Computed values

PBE+SOC run on Ru3Pt in Pmm2 finished: electronic density of states near the Fermi level (within about 0.2 eV) = 1.079 states/eV per atom, Fermi velocity averaged over the Fermi surface = 3.727 10⁵ m/s
PBEsol run on Nb3W3PtAl in R3 finished: electronic density of states near the Fermi level (within about 0.2 eV) = 1.190 states/eV per atom